α-Al2O3, defect pair of Mg at the Al position and N at the O position, charge +1, spin 1/2, about C1 symmetry, nucleus: Al with 5 O at 1.86 to 1.96 Å and 1 N at 2.06 Å, 2.06 Å from the atom with the most spin by HSE (remark: the isotropic part lacks core polarization) → ²⁷Al principal hyperfine constant A_ii (smallest in magnitude) -14.4 MHz, aluminum-27 A-tensor principal value ranked second by magnitude -18.1 MHz, aluminum-27 A-tensor principal value with the largest magnitude -18.5 MHz
wurtzite AlN [P63mc], Li on Al's site, charge 0, spin 1, about Cs symmetry, nucleus: Al with 4 N at 1.87 to 1.89 Å, 1.89 Å from the atom with the most spin by HSE (remark: the isotropic part lacks core polarization) → ²⁷Al principal hyperfine constant A_ii (smallest in magnitude) -12.1 MHz, aluminum-27 A-tensor principal value ranked second by magnitude -13.6 MHz, aluminum-27 A-tensor principal value with the largest magnitude -13.9 MHz